Calculated properties

We ran r2SCAN meta-GGA on a-InGaZnO₄ (cooled at 270 K/ps) with interstitial H (charge: -1, H–In bonds: 1.89 Å and 1.93 Å, nearest O to H: 2.42 Å) (remark: a learned potential made the glass; this method's wavenumbers just missed their lab check) and found that its highest harmonic wavenumber of H is 1392 cm-1 and its Bader charge of H is -0.42 e.